First-principles data

Crystal & Symmetry & Method & Result \\
\hline
InSbO3 & R-3 & r²SCAN+rVV10 & number of electrons in occupied 5p states per Sb atom 1.6; occupied Sb 5p band center relative to the valence band maximum -3.06 eV; number of electrons in occupied 2p states per O atom 5.0; occupied O 2p band center relative to the valence band maximum -2.64 eV \\
rhombohedral ordered Ba₀.₈Sr₀.₂H₂ & R-3m, #166 & r2SCAN & number of electrons in occupied 5p states per Ba atom 6.0; occupied Ba 5p band center relative to the valence band maximum -12.34 eV; number of electrons in occupied 1s states per H atom 1.6; occupied H 1s band center relative to the valence band maximum -1.65 eV \\
K2PaTaO6 & P4mm & r2SCAN & number of electrons in occupied 5d states per Ta atom 2.4; occupied Ta 5d band center relative to the valence band maximum -3.22 eV; number of electrons in occupied 2p states per O atom 4.8; occupied O 2p band center relative to the valence band maximum -1.96 eV \\
Ba4IrBr3 & P2/c & r²SCAN+rVV10 & number of electrons in occupied 5p states per Ba atom 5.9; occupied Ba 5p band center relative to the Fermi level -14.72 eV; number of electrons in occupied 5d states per Ir atom 8.8; occupied Ir 5d band center relative to the Fermi level -2.28 eV; number of electrons in occupied 4p states per Br atom 5.8; occupied Br 4p band center relative to the Fermi level -6.10 eV \\
tetragonal SnAuMg₂Sr & I4mm, #107 & r2SCAN & number of electrons in occupied 5d states per Au atom 9.8; occupied Au 5d band center relative to the Fermi level -4.76 eV; number of electrons in occupied 5s states per Sn atom 1.7; occupied Sn 5s band center relative to the Fermi level -7.18 eV; number of electrons in occupied 5p states per Sn atom 4.2; occupied Sn 5p band center relative to the Fermi level -1.78 eV \\
tetragonal TaSiAs & P4/nmm, #129 & r2SCAN & number of electrons in occupied 4p states per As atom 3.5; occupied As 4p band center relative to the Fermi level -3.98 eV \\
Ce3NdPm2N6 & C2/m & r2SCAN & number of electrons in occupied 5d states per Pm atom 1.5; occupied Pm 5d band center relative to the Fermi level -2.69 eV; number of electrons in occupied 2p states per N atom 4.0; occupied N 2p band center relative to the Fermi level -2.78 eV \\
Ba4Mn3O7(BO3) & Amm2 & r²SCAN+U & number of electrons in occupied 2p states per O atom 5.2; occupied O 2p band center relative to the valence band maximum -2.44 eV \\